First-principles data

We ran HISS on Ga on Al's site near the interface of amorphous Al2O3 on amorphous InGa3Zn2O8 (5.1 Å into the amorphous Al2O3 from interface 1, at a site bonded to 6 O) (remark: one site in one model; shallow levels aren't counted) and found that its q(EF = E_VBM), a-InGa3Zn2O8 is 1 e and its defect charge state with the Fermi level at the conduction band edge of amorphous InGa3Zn2O8 is 0.00 e.